zirconium tungsten tin sulfide (ZrWSn₂S₈) (C2/m) by r²SCAN -> formation energy -0.77 eV atom⁻¹
sodium silver chloride (NaAgCl₂) (P3m1) by PET-OMAD-S (machine-learned potential) -> bulk modulus B_0 34 GPa
cobalt tungsten phosphide (CoWP) (Pnma) by PBE -> a 5.792 angstrom, b-axis lattice constant 3.753 angstrom, c lattice constant 6.743 angstrom
Hf1 S5 Se5 V4 (P3m1), under 4 GPa pressure by vdW-DF-cx -> electronic density of states near the Fermi level (within about 0.4 eV) 0.624 states/eV per atom, spin polarisation of the electronic states near the Fermi level 5.35 %, max. atomic spin moment m_s 0.496 μ_B
spinel LiTi2O4 (Fd-3m), +1.5% biaxial strain in the (001) plane by PBEsol -> electronic density of states near the Fermi level (within about 0.4 eV) 0.335 states/eV per atom, total energy per atom referenced to zero strain 2.874 meV per atom, mean in-plane normal stress in the tension-positive convention 2.844 GPa
WCrO6 (Pm) by PBE+D3(BJ) -> a 3.922 angstrom, b-axis lattice constant 6.452 angstrom, c lattice constant 5.076 angstrom, D_calc 4.620 g cm⁻³, mean nearest-neighbour distance 1.689 angstrom, interaxial angle β in the conventional cell 111.8 degrees
As1 Ba2 Bi1 Zn1 (Ima2) by PBE (remark: doubtful) -> harmonic average of the effective mass of holes over crystal directions 0.301 m₀
intermetallic Nb₆CoCu (Pm3̄), [001] axis strained uniaxially by -1.6% by PBEsol -> theoretical VBM–CBM gap 0.00 eV
intermetallic PtInTl (F4̄3m), in the PtInAl lattice by PBEsol -> mean nearest-neighbour distance 2.666 angstrom, mean bond length between the Tl site and its 4 nearest neighbours 2.666 angstrom
magnesium zinc oxide (MgZnO₂) (P3m1) by r²SCAN -> polycrystalline shear modulus in the Voigt-Reuss-Hill approximation 46.31 GPa, polycrystalline Young's modulus (Hill) 124.8 GPa, energy difference ΔE with respect to the Pmn21 phase 0.44 meV per atom
TaNb5N6 (R32), at 9 GPa by PBE -> cell volume per atom 10.6 Å3/atom
cadmium zinc sulfide (Cd₃ZnS₄) (P4̄3m), under 4.5 GPa pressure by LDA (remark: without LO-TO splitting) -> maximum zone-center phonon frequency (no LO-TO splitting) 336 cm⁻¹
molybdenum zirconium titanium sulfide (MoZrTiS₆), two-dimensional structure by PBE+rVV10L -> electronic density of states near the Fermi level (within about 0.2 eV) 0.513 states/eV per atom, spin polarisation of the electronic states near the Fermi level 22.78 %, max. atomic spin moment m_s 0.989 μ_B
tungsten sulfide (WS₂), two-dimensional structure, in-plane strain: +1.5%, biaxial by PBE (remark: without LO-TO splitting) -> maximum zone-center phonon frequency (no LO-TO splitting) 422 cm⁻¹
Ge1 Si1 (Cm), +0.8% biaxial strain parallel to (010) by r²SCAN -> total energy per atom referenced to zero strain 1.674 meV per atom, mean in-plane normal stress in the tension-positive convention 1.575 GPa
zirconium vanadium hydride (ZrVH₃) (Cmcm) by PBE -> theoretical VBM–CBM gap 0.00 eV
Mg5ZnO6 (P31m) by PBE -> cell volume per atom 12.2 Å3/atom
indium gallium sulfide (InGaS₂) (P6̄m2), in the InGaSe₂ lattice by optB88-vdW -> theoretical direct gap E_g,dir 0.267 eV
Al5 P3 Sb2 (R3m) by PBE+D3(BJ) -> harmonic average of the effective mass of holes over crystal directions 0.247 m₀
smithsonite (ZnCO₃) (R3̄c), -3% biaxial strain parallel to (101̄0) by PBE -> c lattice constant 14.79 angstrom, D_calc 4.426 g cm⁻³, mean nearest-neighbour distance 1.448 angstrom, minimum distance from Zn to its nearest neighbors 2.070 angstrom, longest Zn bond length in the first coordination shell 2.159 angstrom, strain component in the direction normal to (101̄0) 2.420 %; vs experiment: unstrained ZnCO3 (R-3c): density = 4.4 g/cm³ (298 K); unstrained ZnCO3 (smithsonite, R-3c): a = 4.66, c = 14.99 Å
tin sulfide (SnS₂), two-dimensional structure by HSE06@PBE -> electron affinity (EA) 4.90 eV
zinc blende BeSe, [111] axis strained uniaxially by -2.4% by GFN1-xTB (tight binding) -> total energy per atom referenced to zero strain 6.242 meV per atom, longitudinal stress in uniaxial tension (+) or compression (−) -4.954 GPa
iridium antimonide (IrSb₃) (Im3̄) by PBEsol -> theoretical VBM–CBM gap 0.17 eV
AuAl (R-3m) by SevenNet-0 (machine-learned potential) -> elastic stiffness constant C44 25.90 GPa, Poisson's ratio ν_H in the Hill approximation 0.435